Calculated properties

Ca2HgSb (space group Fm-3m), +2% biaxial strain in the (111) plane | DFT (PBEsol) | cell length a 7.620 Å | mass density 6.048 g/cc | average nearest-neighbour interatomic distance 3.222 Å | shortest Ca–neighbor distance in the first coordination shell 3.219 Å | longest Ca bond length in the first coordination shell 3.326 Å | relative change in the (111) interplanar spacing -1.398 %
TiMoN2 (space group P-6, no. 174), uniaxial strain ε = +1% along [11-20] | r2SCAN meta-GGA | average lateral strain -0.294 %